We ran DFT (r2SCAN) on IrCoCaAs2 (I-4m2) and found that its modulus of the Co atomic spin moment with SO coupling is 1.39 μ_B. When C30H30Er2N2O16 (P-1) is calculated with r2SCAN+rVV10, the first-neighbor distance r(H–O) is 0.98 Å, the first-neighbor distance r(H–C) is 1.08 Å, the first-neighbor distance r(C–O) is 1.25 Å, the first-neighbor distance r(N–C) is 1.32 Å, the distance between nearest carbon atoms is 1.38 Å and the first-neighbor distance r(Er–O) is 2.29 Å. When Ba6Gd2W3O18 (R-3m) is calculated with DFT (r2SCAN), the magnetic polarization J is 0.37 T. When C14H18Cl2HgN2 (P-4b2) is calculated with r2SCAN+rVV10, the mean Bader basin volume V_Bader of N is 13.1 Å³, the mean Bader basin volume V_Bader of H is 6.9 Å³, the mean Bader basin volume V_Bader of Hg is 19.2 Å³, the mean Bader basin volume V_Bader of C is 10.3 Å³ and the mean Bader basin volume V_Bader of Cl is 29.6 Å³. When CsNiPO4·6H2O (F-43m) is calculated with GW (G0W0@r2SCAN), the calculated band gap E_g is 7.01 eV. We ran r2SCAN+rVV10 on SrBa2Sb2 (P4/mbm) and found that its ratio of absorption cross-section to particle volume for a small sphere suspended in water at wavelengths of 400 to 700 nm is 9.9 μm²/μm³ and its ratio of absorption cross-section to particle volume for a small sphere suspended in water at wavelengths of 700 to 1350 nm is 3.4 μm²/μm³. When Mn2O2Se (I4/mmm) is calculated with DFT (r2SCAN), the E_f is -1.54 eV/atom. We ran DFT (r2SCAN) on Ga2Fe6C (P4/mmm) and found that its lightness in the CIE L*a*b* color space is 76, its color coordinate a* is 2, its CIELAB b* is 3 and its CIELAB chroma C* is 4.